[DFT-PBE] Sn2WFe in P2_1, +2.4% biaxial strain parallel to (010): density of states within about 0.2 eV of the Fermi energy = 0.779 states/eV per atom, spin polarization ratio near the Fermi energy = -43.83 %, maximum spin magnetic moment on a single atom = 2.225 μ_B, E_strain = 11.49 meV atom⁻¹, average in-plane stress (tensile positive) = 3.962 GPa
[rev-vdW-DF2] TiTa2Zr2Se10 in P3m1: volume = 23 Å^3/atom
[DFT-PBE] Cr4LuGe2 in P4_2/mnm: unit cell dimension a = 7.105 Å, length of lattice vector c = 4.148 Å
[DFT-PBE] Cu2BaPBr in I4mm, +3% biaxial strain in (001), no Poisson relaxation: E_strain = 11.36 meV atom⁻¹, average in-plane stress (tensile positive) = 2.493 GPa
[DFT-PBE] ZnHg2Cd2Te5 in R3m, -0.75% biaxial strain parallel to (0001): E_strain = 0.947 meV atom⁻¹, average in-plane stress (tensile positive) = -0.515 GPa
[DFT-PBE] AlPbLi2 in P4/mmm: modulus of rigidity (Hill average) = 16.85 GPa, Young's modulus (Voigt–Reuss–Hill average) = 43.30 GPa, elastic constant C11 = 63.25 GPa, elastic constant C12 = 3.21 GPa, elastic constant C13 = 29.78 GPa, elastic constant C33 = 57.16 GPa
[SCAN] MoW2 in P-3m1, +3% biaxial strain in (0001), no Poisson relaxation: density of states within about 0.2 eV of the Fermi energy = 0.455 states/eV per atom, mean Fermi speed = 8.044 10⁵ m/s
[DFT-PBEsol] L11 CoPt (remark: not the ground state): theoretical density = 16.21 g/cm^3, average nearest-neighbor distance = 2.608 Å, unit cell dimension a = 2.673 Å, length of lattice vector c = 12.61 Å, mean Pt-site bond distance (CN = 12) = 2.640 Å; vs observed: CoPt (P4/mmm): density = 15.5 g/cm³ (permanent magnet grade)